Q: What does revTPSS give for Cu2NiPbS4 (space group I-4) (+1.6% uniaxial strain along [001], other dimensions held)?
A: The density of states within about 0.2 eV of the Fermi level is 0.673 states/eV per atom.

Task: estimate the DFT-PBEsol result for tetragonal ordered Sn0.5Ge0.5 (space group I-4m2) (at 4 GPa).
Answer: lattice constant a 5.355 Å, lattice constant c 2.979 Å, density 7.439 g/cm³, mean distance to the nearest neighbour 2.779 Å, shortest distance from Sn to its first shell of neighbours 2.779 Å and longest distance from Sn to its first shell of neighbours 2.979 Å

Task: estimate the DFT-PBEsol result for InGaAl2P4 (space group Cm) (-4.5% biaxial strain in the (001) plane, other dimensions held).
Answer: calculated band gap 0.89 eV

Q: What does r²SCAN+SOC give for tetragonal ordered HgS0.5Se0.5 (space group P4/mmm)?
A: The density of states within about 0.2 eV of the Fermi level is 0.453 states/eV per atom and the mean Fermi velocity is 5.091 10⁵ m/s.

Task: estimate the PET-MAD-S 1.6+D3(BJ) (machine-learned potential) result for trigonal In2AlGaSSe3 (space group P3m1) (-0.8% [1-100] uniaxial strain).
Answer: volume 26.0 Å³/atom

Q: What does WC give for ZnSiN2 (space group P3m1)?
A: The calculated smallest direct gap is 0.731 eV.

Q: What does SevenNet-l3i5 (machine-learned potential) give for HfGeO4 (space group P-4m2)?
A: The formation energy is -2.34 eV/atom.

In experiments on unstrained GaP (zincblende, F-43m), the bulk modulus is 87.4 GPa (EXAFS).
Q: What does MACE-MPA-0 (machine-learned potential) give for hexagonal GaP (space group P63mc) (lattice parameters set to InP values)?
A: The bulk modulus is 19 GPa.

Q: What does PET-OMAD-S (machine-learned potential) give for monoclinic ZnCdV2O7 (space group C2) (C2 chemical order, 33% hetero-pairs) (remark: doubtful)?
A: The energy relative to the C2 order with 100% unlike pairs is 12.35 meV/atom.

Task: estimate the DFT-PBEsol result for rhombohedral ordered Sc0.5Ga0.5N (space group R-3m) (remark: without LO-TO splitting).
Answer: highest zone-center phonon 638 cm-1

Task: estimate the DFT-PBEsol result for hexagonal Mg2LaTe3F (space group P-6m2) ((0001) biaxial strain, ε = +1.6%) (remark: without LO-TO splitting).
Answer: highest zone-center phonon 276 cm-1

Task: estimate the DFT-PBEsol result for a two-dimensional crystal of Pd5AlI2 (uniaxial ΔL/L0 = +0.75% along the in-plane direction orthogonal to a shortest lattice vector).
Answer: work function 4.31 eV